With r2SCAN meta-GGA, we obtain for Ta2CoAl3 [P63/mmc, No. 194] (remark: without LO-TO splitting) a highest-frequency Γ mode without LO–TO splitting of 556 1/cm.